HSE06-D3(BJ)//r2SCAN+rVV10 with a CCSD(T) cluster correction gives the etch step (*O)2Si(OH)2 + H2O(g) → (*O)Si(OH)3 + *OH (H2O breaking the Si-O back bond; once the site has reacted with 1 H2O) on amorphous SiO2 slab terminated with OH at an areal density of 4.1 nm⁻² (Si site, reactant r(Si-O) = 1.61, 1.63, 1.63, 1.63 Å, rupture of the 1.63 Å bond, A_cell = 1.45 nm²) (remark: r2SCAN+rVV10 missed its lab check on barriers; one patch of a glass that a learned potential made; one site of one small amorphous model; the surface is metastable, as it has a lower form) an activation barrier (from the adsorbed state) of 1.82 eV, a transition-state energy (relative to the separated reactants) of 1.11 eV and a reverse barrier of 1.25 eV.